Task: estimate the LDA result for B3 N1 P2 [Imm2, orthorhombic].
Answer: hole effective mass (harmonic mean over directions) 0.291 m_0

Q: What does TASK give for Ga1 K1 Se2 [I-42d, tetragonal]?
A: The hole effective mass (harmonic mean over directions) is 0.806 m_0.

Task: estimate the r2SCAN result for YGa4ScN6 [P3m1].
Answer: hole effective mass (harmonic mean over directions) 0.636 m_0

Task: estimate the HSE06+D3(BJ) result for Bi3 S4 Sb1 Te2 [Pm, monoclinic] (remark: doubtful).
Answer: hole effective mass (harmonic mean over directions) 0.455 m_0

Task: estimate the WC result for Ca1 I1 N1 Sr1 [R-3m, rhombohedral] (remark: doubtful).
Answer: hole effective mass (harmonic mean over directions) 3.165 m_0

Task: estimate the optB86b-vdW result for Cl2 Cr1 O2 Sr2 [I4/mmm, tetragonal] (remark: not the ground state).
Answer: hole effective mass (harmonic mean over directions) 2.122 m_0 and maximum spin magnetic moment on a single atom 3.451 μB

Q: What does LDA give for Cd2 Mg1 Se1 Te2 [Cm, monoclinic]?
A: The hole effective mass (harmonic mean over directions) is 0.206 m_0.

Task: estimate the HLE16 result for H6 Na1 Os1 Y1 [F-43m, cubic] (remark: doubtful).
Answer: hole effective mass (harmonic mean over directions) 7.464 m_0